Simulation summary

the reaction Pt(CH3)2(cod)* → Pt(CH3)2* + cod* on Si-terminated PtSi(011) (axes b < a < c) (cod: 1,5-cyclooctadiene) was studied in rev-vdW-DF2 (remark: this method missed its lab check; it probably has a faster way to split; DFT didn't follow the whole path; the saddle is mainly another motion than the bond's breaking), where its activation energy from the adsorbed reactant equals 1.01 eV and its transition-state energy relative to the gas-phase reactant equals -1.02 eV.

Within B2GP-PLYP-D3(BJ)//ωB97X-D3(BJ), cleavage of the TeCl–CF3 bond in gas-phase Te(CF3)Cl (remark: not checked against measurements) is found to have an energy required to break the bond at T = 0 K of 1.99 eV.

Within scalar-relativistic r²SCAN, a pair of neutral Zn and Te atoms in vacuum (lowest electronic state found, head-on collision, by centre-of-mass energy) (remark: not checked against measurements) is found to have a distance of closest approach at 1 eV of 1.919 Å, a distance of closest approach at 3 eV of 1.804 Å, a distance of closest approach at 10 eV of 1.601 Å, a distance of closest approach at 30 eV of 1.370 Å, a distance of closest approach at 100 eV of 1.105 Å and a distance of closest approach at 300 eV of 0.881 Å.

The B–vacancy complex in cubic Mo (molybdenum) in Im-3m (B next to 13 Mo) was studied in r²SCAN, where its shortest boron-molybdenum distance equals 2.44 Å and its distance from B to the nearest ideal Mo lattice site (vacant) equals 0.53 Å.

the gas-phase reaction AlHI2 → AlHI + I was studied in r²SCAN-D4//PBE0-D3(BJ) (remark: not checked against measurements), where its bond dissociation energy at 298 K (as an enthalpy) equals 326.3 kJ mol⁻¹.

The reaction SiMe3* → SiMe2* + Me* (further dissociation; following SiMe3(NMe2) → SiMe3* + NMe2*; the grafted Si is bonded to one Al of the surface) on clean (111) surface of Al (1.10 nm² cell) was studied in rev-vdW-DF2//r²SCAN+rVV10 (remark: not checked against measurements; the initial surface has a lower form), where its ΔrE equals 0.04 eV.

Within B2GP-PLYP-D3(BJ)//ωB97X-D3(BJ), the fragmentation of an isolated Ru(OH)2 molecule into Ru(OH)⁻ and OH upon electron attachment (remark: not checked against measurements; a ground state's spin is unsure) is found to have a minimum energy thermochemically required for the reaction at 0 K of 3.01 eV.

Within r²SCAN+rVV10, HCOOH adsorbed on Si(111)-(1×1)-H with monolayer H termination of the top Si atoms (coverage 0.87 per nm², intact) is found to have a closest nonbonded contact between adsorbate O and surface H of 2.71 Å, a maximum adsorption-induced C–O bond length change of -0.005 Å, a maximum adsorption-induced O–H bond length change of 0.002 Å and a maximum adsorption-induced C–H bond length change of 0.000 Å.